DFT results

[HSE] tetragonal Ba3ZnP2O in P4/mmm, No. 123, at 4.5 GPa: calculated smallest direct gap = 1.023 eV, hole mass (harmonic mean over directions) = 0.328 m_e
[DD-RSH-CAM] monoclinic XeC2O4F2 in C2/m, No. 12, at 1.5 GPa: calculated smallest direct gap = 7.750 eV